Task: estimate the LDA result for rock salt tin telluride (remark: without LO-TO splitting).
Answer: highest optical phonon frequency at Γ 32 cm^-1
Measurements on it find a zone-centre TO phonon of 3.2 meV (rock salt, 4 K).

Task: estimate the GGA-PBEsol result for AlB2-type zirconium diboride (remark: without LO-TO splitting).
Answer: highest optical phonon frequency at Γ 787 cm^-1